[PBEsol on HSE06 geometries] diamond cubic silicon, substitutional vanadium, charge 0, spin 1/2, about D2d symmetry, nucleus: Si with 4 Si at 2.36 Å, 5.94 Å from the atom with the most spin, mean of 4 alike (remark: the ground state is unsure; not a gapped ground state in this method; sensitive to the k-mesh; the isotropic part lacks core polarization): isotropic hyperfine interaction with the ²⁹Si nucleus = 2.16 MHz, ²⁹Si anisotropic hyperfine parameter b (with A∥ = a + 2b) = 0.39 MHz